| Compound | Symmetry | Method | Direct absorption at 589 nm [per μm] | Efficiency of an ideal solar cell 0.5 μm thick by direct absorption [%] |
|---|---|---|---|---|
| Cr2BeSe4 | Fd-3m, No. 227 | r²SCAN shifted to the HSE06 gap | 3.5 | 18.2 |